| Compound | Space group | Case | Functional | Conduction band minimum below the vacuum level [eV] |
|---|---|---|---|---|
| chalcopyrite In0.5Ga0.5Sb(110) surface | - | slab thickness = 6.7 Å | WC | 4.3 |
| trigonal Hf2ZrSiC4(11-20) surface | No. 156 | slab thickness = 7.0 Å | DFT (PBEsol) | 2.8 |